DFT results

- Si dangling bond (backed by three O) with added Cl near the interface of nitrided SiO2 on Si(001), 5.9 Å into the a-SiO2 from interface 1: HISS (remark: one site in one model; shallow levels aren't counted; a lower structure may be missing) defect charge stable across the Si bandgap 0.00 e